DFT results

Formula & System & Functional & Remark & Result \\
\hline
amorphous indium gallium oxide (In:Ga = 1:1 in atomic ratio) with interstitial oxygen & at a site where it rests at charge 0 as a peroxide ion, with O bonded to Ga at 1.97 Å, In at 2.23 Å, In at 2.53 Å, and O bonded to Ga at 1.85 Å, In at 2.34 Å, Fermi level at the conduction band minimum, against ½O2 & hybrid DFT (HSE06) & a learned potential made the glass; not checked against measurements, and a related check on crystals missed; a single hole may be bound too weakly; one site in one model & formation energy (charge -1) 0.65 eV \\
molecular H$_{2}$ interstitial defect in a-InGaZnO$_{4}$ cooled at a rate of 3 K ps⁻¹ & averaged over sites adjacent to voids, E$_{F}$ at the CBM, relative to H$_{2}$ gas & DFT (r2SCAN) & a learned potential made the glass; not checked against measurements & formation energy (charge 0, where H2 stays whole) 0.18 eV \\
cyclo[CCCHCHCH] adsorbed on Al/Ni-terminated NiAl(110) & - & rev-vdW-DF2 & this method missed its lab check & formation energy (against CH4(g) and H2(g)) 6.45 eV \\
cyclo-CH(SiCl)CHCHCHCH/NiSi(111) (Ni/Si termination) & - & RPBE//rev-vdW-DF2 & the same calculation in rev-vdW-DF2 missed its lab check & formation energy (against HCl(g), SiH4(g), CH4(g) and H2(g)) 5.42 eV \\
doubly H-occupied O vacancy in amorphous indium gallium zinc oxide (In:Ga:Zn = 3:1:1) & site average, E$_{F}$ at the conduction-band edge, referenced to ½O$_{2}$ and ½H$_{2}$ & HSE06 (relaxed in HSE06) & a learned potential made the glass; not checked against measurements & formation energy (charge +2) 2.14 eV; formation energy (charge 0) 3.76 eV \\
one extra H2O molecule (intact or dissociated into two OH groups) in amorphous In-Ga-Zn-O (In:Ga:Zn = 1:1:2) & at a site beside a void where it rests at charge 0 as two hydroxyls, with O bonded to Ga at 1.91 Å, In at 2.13 Å, and O bonded to Zn at 1.98 Å, In at 2.21 Å, Fermi level at the conduction band minimum, against water vapour & DFT (r2SCAN) & a learned potential made the glass; not checked against measurements, and a related check on crystals missed; without dispersion; one site in one model; includes a lasting rearrangement of the glass & formation energy (charge 0) -1.37 eV \\
interstitial-type H defect near the boundary of non-crystalline Al$_{2}$O$_{3}$ on non-crystalline InGa$_{3}$Zn$_{2}$O$_{8}$ & distance to interface 1 = 2.6 Å, in a-Al$_{2}$O$_{3}$, CN(O) = 1 at q = +1, CN(Al) = 1 at q = -1, E$_{F}$ - E$_{VBM}$(a-InGa$_{3}$Zn$_{2}$O$_{8}$) = 0, μ referenced to H$_{2}$ molecules & HISS & one site in one model; not checked against measurements & formation energy (charge +1) -3.85 eV; formation energy (charge 0) 2.53 eV; formation energy (charge -1) 5.38 eV \\
interstitial oxygen in amorphous indium gallium zinc oxide (In:Ga:Zn = 1:2:1) & at a site where it rests at charge 0 as a peroxide ion, with O bonded to Ga at 1.87 Å, Zn at 2.22 Å, and O bonded to Zn at 1.96 Å, In at 2.15 Å, Fermi level at the conduction band minimum, against ½O2 & HSE06 (relaxed in HSE06) & a learned potential made the glass; not checked against measurements, and a related check on crystals missed; one site in one model & formation energy (charge 0) 1.21 eV; formation energy (charge -1) 0.76 eV; formation energy (charge -2) -0.87 eV \\
C* on Al-terminated γ-TiAl(110) & - & RPBE//rev-vdW-DF2 & the same calculation in rev-vdW-DF2 missed its lab check & formation energy (against CH4(g) and H2(g)) 1.64 eV \\
interstitial fluorine in amorphous indium gallium zinc oxide (In:Ga:Zn = 1:3:2) & site where it relaxes to a fluoride ion in the -1 charge state, F coordinated to Ga (1.98 Å) and In (2.37 Å), Fermi level at the CBM, relative to ½F$_{2}$ & DD-PBE0 & a learned potential made the glass; not checked against measurements; one site in one model & formation energy (charge -1) -3.47 eV \\
CH$_{2}$C(C)C(C)CH$_{2}$O adsorbed on the Ru(0001) surface & - & optB88-vdW//rev-vdW-DF2 & the same calculation in rev-vdW-DF2 missed its lab check & formation energy (against CH4(g), H2O(g) and H2(g)) 6.01 eV \\
Mo(cyclo[CCHCHCHCH]) adsorbed on Si-terminated hexagonal MoSi2(10-11) & - & r2SCAN+rVV10//rev-vdW-DF2 & the same calculation in rev-vdW-DF2 missed its lab check & formation energy (against Mo(s), CH4(g) and H2(g)) 5.17 eV \\
SiN on the Si-terminated PtSi(011) surface (axes b < a < c) & - & rev-vdW-DF2 & this method missed its lab check & formation energy (against NH3(g), SiH4(g) and H2(g)) 0.49 eV \\
incoming H atom adsorbed on Rh(111) with 23.8 B per nm² already on the surface & cell cross-section 1.01 nm^2 & RPBE//rev-vdW-DF2 & the same calculation in rev-vdW-DF2 missed its lab check on clean surfaces; the surface itself rearranges; the layer rearranges into a lower form than its reference; the layer has a lower arrangement that the search missed & formation energy (against H2(g)) -0.68 eV; change in adsorption energy from the clean surface (positive if weaker) -0.30 eV \\
TiI on Si-terminated C54-TiSi$_{2}$(111) & - & RPBE//rev-vdW-DF2 & the same calculation in rev-vdW-DF2 missed its lab check & formation energy (against Ti(s), HI(g) and H2(g)) -2.18 eV \\
cyclo[CH$_{2}$CH$_{2}$CHCHCH] bound to the Si termination of MnP-type RhSi(011) (indexed with b < a < c) & - & optB88-vdW//rev-vdW-DF2 & the same calculation in rev-vdW-DF2 missed its lab check & formation energy (against CH4(g) and H2(g)) 4.02 eV \\
Si* on Al-terminated Al$_{3}$Ti(110) (* = surface-bound atom) & - & optB88-vdW//rev-vdW-DF2 & the same calculation in rev-vdW-DF2 missed its lab check & formation energy (against SiH4(g) and H2(g)) -0.13 eV \\
SiHF on Si-terminated NiSi$_{2}$(111) & - & RPBE//rev-vdW-DF2 & the same calculation in rev-vdW-DF2 missed its lab check & formation energy (against HF(g), SiH4(g) and H2(g)) -0.98 eV \\
atomic Mo adsorbed on Mo(321) precovered with 7.2 C per nm² & 1.11 nm² cell & optB88-vdW//rev-vdW-DF2 & the same calculation in rev-vdW-DF2 missed its lab check on clean surfaces; the surface itself rearranges & formation energy (against Mo(s)) -0.78 eV; change in adsorption energy from the clean surface (positive if weaker) -1.27 eV \\
CH$_{3}$C on Ni-terminated δ-Ni$_{2}$Si(100), axes b < a < c & - & optB88-vdW//rev-vdW-DF2 & the same calculation in rev-vdW-DF2 missed its lab check & formation energy (against CH4(g) and H2(g)) 2.13 eV \\
interstitial N$_{2}$ in a-InGaZnO with In:Ga:Zn = 4:1:1 & relative to N$_{2}$ gas with E$_{F}$ at the conduction band minimum, for a void-adjacent site whose q = 0 configuration is N$_{2}$ bound end-on to In at 2.41 Å, distal N not metal-bound & DD-PBE0 & a learned potential made the glass; not checked against measurements; without dispersion; one site in one model & formation energy (charge 0) 1.01 eV \\
CH adsorbed on Si-terminated tetragonal WSi2(112) & - & RPBE//rev-vdW-DF2 & the same calculation in rev-vdW-DF2 missed its lab check; the surface itself rearranges & formation energy (against CH4(g) and H2(g)) 1.14 eV \\
COOH adsorbed on Ru/Si-terminated CsCl-type RuSi(110) & - & r2SCAN+rVV10//rev-vdW-DF2 & the same calculation in rev-vdW-DF2 missed its lab check & formation energy (against H2O(g), CH4(g) and H2(g)) 1.72 eV \\
CHC(O)CF(O)O adsorbed on Cu(111) & - & rev-vdW-DF2 & this method missed its lab check & formation energy (against CH4(g), H2O(g), HF(g) and H2(g)) 6.86 eV \\